{"compound": "amorphous InGaZnO4 (cooled at 270 K/ps)", "system": "O atom (bonded to 1 In, 1 Ga and 2 Zn; 3.66 Å from the defect) at an O vacancy (charge 0; the missing O was bonded to 1 In and 2 Zn; nearest metals Zn at 1.4 Å, In at 1.7 Å, Zn at 1.8 Å, In at 3.2 Å and Zn at 3.5 Å)", "method": "r²SCAN", "remark": "not checked against measurements; a learned potential made the glass; the structure isn't a minimum in HSE06; with the core hole its sign may differ", "initial-state O 1s binding-energy shift (relative to its element's mean in the defect-free film) [eV]": 0.12, "initial-state O 1s binding-energy shift (relative to the same atom without the defect) [eV]": -0.08}